1. a-InGaZnO₄ (cooling rate 270 K/ps), nearest metal to an H on metal at an O vacancy holding one H (charge -1; with two electrons trapped on metals): LAK ΔSCF on r²SCAN geometries (remark: not checked against measurements; a learned potential made the glass; most sites may ionize in a larger cell; most sites include a lasting rearrangement of the glass; most sites are probably less stable than at charge +1) 1σ spread of the Zn 2p core-level binding-energy shift over 9 sites where that atom is Zn 0.20 eV
2. amorphous HfO2 with 6.7 OH per nm², reaction O-H* + AlMe2Cl → O-AlMeCl* + CH4 (first ligand exchange), 1.19 nm² cell: HSE06-D3(BJ)//r²SCAN+rVV10 (remark: one patch of a glass that a learned potential made) calculated band gap of the thin slab before the reaction step (surface states included) 5.28 eV, top of the slab's occupied states referenced to vacuum before the step -6.39 eV, lowest unoccupied energy level of the starting slab with respect to vacuum -1.11 eV
3. Mo_Ti at the coincidence-site interface between C54 TiSi₂(001) and 3C-SiC(111) terminated by Si, one solute atom per 0.59 nm², matched at 3:7 surface cells, rotated by 10.7°, SiC strained by 1.6% and 1%, with a the shortest axis and c the longest: RPBE (remark: the same calculation in r2SCAN missed its lab check; an idealized interface, with no sites tried inside the SiC) effect of solute on work of separation, per solute atom, Rice-Wang (positive = cohesion-enhancing, negative = embrittling), TiSi₂-side fracture surface carrying the solute 0.11 eV
4. non-crystalline SiC hydrogenated to 42 at.% H (cell formula Si₄₀C₄₄H₆₀), reaction Si-Si + CH3OH → Si-OCH3 + H-Si of one molecule with one Si-Si bond, at the bond with the lowest transition state found: r²SCAN on r²SCAN+rVV10 geometries (remark: barely checked against measurements; the glass is a bond-switching model; probably about 0.2 eV too low, to judge by coupled cluster on molecules) energy barrier relative to the most stable pre-reaction complex at the bond 1.69 eV
5. monoclinic ZrO2 [P21/c], La on Zr's site next to a vacancy of O, in its lowest form at each charge: HSE06 (remark: the supercell may bias an open shell's anisotropy; not checked against measurements) Fermi level above E_V at which the stable charge state changes between 0 and -1, for a hydrostatic volume change of -1.5% 4.594 eV, Fermi level above E_V at which the stable charge state changes between 0 and -1, for a hydrostatic volume change of +1.5% 4.541 eV, defect level E(0/-1) − E_v, (001) biaxial strain of -2% 4.713 eV, defect level E(0/-1) − E_v, (001) biaxial strain of +2% 4.468 eV, thermodynamic transition level ε(0/-1) relative to the valence band maximum, uniaxial stress along [100] giving -1% strain 4.598 eV, thermodynamic transition level ε(0/-1) relative to the valence band maximum, uniaxial stress along [100] giving +1% strain 4.524 eV
6. the aqueous cleavage of the Ti-N bond of Ti(NH2)3-NHTi(NH2)3 (a cluster model of a nitrogen-rich nitride of Ti) by HF with H3O⁺, 3 further explicit waters, etchant at 1 mol/L, its parts already together, a path on which the metal first binds the new group: LC-ωPBE-D3(BJ)/SMD//B3LYP-D4 (remark: this method missed its lab check; the change with temperature is unreliable; the metal has fewer neighbors than in many solids, so may react far more easily than its film; the metal may hold too few waters; ωB97M-V's barriers on metals are below measured ones; forms with a further bridge, which can be much lower, were left out) log₁₀(k_TST/s⁻¹) per bond (80 °C, [preassociated etchant] = 1 M) 5.1
7. wurtzite AlN, Si_Al-O_N complex, charge +1, spin 1/2, about Cs symmetry, nucleus: Al with 4 N at 1.87 to 1.90 Å, 6.38 Å from the atom with the most spin, mean of 2 alike: r²SCAN on HSE06 geometries (remark: this charge is never the stable one; rough, as it's sensitive to the k-mesh; the isotropic part lacks core polarization) ²⁷Al isotropic hyperfine coupling constant 6.44 MHz, ²⁷Al dipolar hyperfine coupling b (A_∥ = a_iso + 2b) -0.14 MHz
8. Mo((CH3)3CN)2Cl2 adsorbed on Mo(110) precovered with 5.7 CH3 per nm², 1.75 nm² cell: optB88-vdW//rev-vdW-DF2 (remark: the same calculation in rev-vdW-DF2 missed its lab check on clean surfaces; a ligand has nearly left the adsorbed molecule) energy of adsorption (negative = exothermic) -2.80 eV
9. surface reaction Ti(CH₃)₂* → Ti(CH₃)* + CH₃* on C54 TiSi₂(131) (Si/Ti termination, a < b < c setting): optB88-vdW//rev-vdW-DF2 (remark: this method puts whole depositions too far uphill) reaction energy relative to isolated adsorbed species, without coadsorbate interactions 0.90 eV
10. gas-phase reaction MoOCl₄ + HBr → MoOBrCl₃ + HCl: ωB97M-V//ωB97X-D3(BJ) (remark: this method missed its lab check on transition metals' reaction enthalpies) enthalpy change of the reaction at 298 K -2.7 kJ/mol, reaction Gibbs free energy (T = 100 °C, p = 1 bar) -6.7 kJ/mol, reaction Gibbs free energy (T = 200 °C, p = 1 bar) -7.6 kJ/mol, reaction Gibbs free energy (T = 300 °C, p = 1 bar) -8.6 kJ/mol, reaction Gibbs free energy (T = 400 °C, p = 1 bar) -9.6 kJ/mol
11. shorted metal/ferroelectric/metal capacitor with a tetragonal PbTiO₃ (001) film (space group P4mm) between a SrO-ended SrRuO₃(001) bottom contact and an Ag(001) top contact, 17 cation planes thick, ending in TiO2, cubic perovskite SrRuO3 and fcc Ag strained to fit the film, abrupt single-domain model, polarized away from the top interface, reached by spontaneous reversal from the opposite polarity: r²SCAN+rVV10 (remark: not checked against measurements; the top electrode is strained by up to 5.0%) out-of-plane strain at the film centre with respect to bulk constrained to the same in-plane lattice -2.7 %
12. Se_N at an interfacial N dangling bond with Al2Ga back-bonds in Si₃N₄ on the polar faces of Al₀.₂₅Ga₀.₇₅N, 1.0 Å into the Al0.25Ga0.75N from interface 2, the N face, (000-1), of Al0.25Ga0.75N against Si3N4: HSE06 (remark: one site in one model; not checked against measurements) passivation reaction energy (negative if exothermic) exchanging atoms with trigonal Se and N2 molecules (Fermi level at mid-gap of Al0.25Ga0.75N) -0.77 eV